Simulation summary

Fe8Co5Ni3 (P2/m), (001)-plane biaxial strain: +0.8% / MACE-MPA-0 (machine-learned potential) (remark: doubtful: it relaxed to a cell whose proportions differ from the given one's by over 8%) / average volume per atom: 11.8 Å^3/atom
Zr2SeS (Imm2) / GFN1-xTB (tight binding) / lowest zone-center optical phonon frequency (negative if imaginary): 65.99 cm⁻¹
W3MoO12 (I4mm), external pressure of 12 GPa / GGA-PBEsol / volume change: -5.702 %
nickelskutterudite (NiAs3) (Im-3) / revPBE / average volume per atom: 18.9 Å^3/atom
CuPd5P2As2 (Fmm2), (010)-plane biaxial strain: -2.4% / GGA-PBEsol / average volume per atom: 17.0 Å^3/atom
hcp magnesium, ε_biax = +3% in the (10-10) plane, all other strains zero / r2SCAN meta-GGA / lowest zone-center optical phonon frequency (negative if imaginary): 120.7 cm⁻¹
Na2Li2OSe (R3m), external pressure of 12 GPa / GGA-PBEsol / volume change: -19.18 %
yttrium niobate (Pmn2_1) / GGA-PBEsol / heat of formation: -3.08 eV/atom
NaLi2 (Fd-3m), external pressure of 2.5 GPa / PET-OMat-S (machine-learned potential) / lowest zone-center optical phonon frequency (negative if imaginary): 36.92 cm⁻¹
Sn2Ge3Te5 (Cm), (001)-plane biaxial strain: +2.4% / GGA-PBE (remark: doubtful) / d_max from Ge to its first coordination shell: 3.441 Å
cadmium bromide, two-dimensional structure / PBE+D3(BJ) / electron affinity (EA): 3.94 eV
Li16Nb2N8O (R-3), (11-20)-plane biaxial strain: -0.75% / GGA-PBE / (11-20) out-of-plane strain: 0.454 %
PtNiSi2 (Pmc2_1) / PET-OMat-S (machine-learned potential) / average volume per atom: 13.7 Å^3/atom
LuY2N3 (Immm) / MACE-MPA-0 (machine-learned potential) / average volume per atom: 14.4 Å^3/atom
YScGaN3 (P3m1) / GGA-PBE / static k value: 57.9
Nb3W3C5 (Cm) / TPSS (remark: doubtful: it includes the strain energy of another functional's geometry) / heat of formation: -0.31 eV/atom